Simulation summary

With DFT-PBE, we obtain for Ni3Au2Ag3Sn4 [P2/m] an average distance between Au and its 12 nearest neighbours of 2.944 Å. Calculations on Fe$_{3}$Au$_{5}$ [P2/m, No. 10] with DFT (LDA) yield an average distance between Au and its 12 nearest neighbours of 2.777 Å.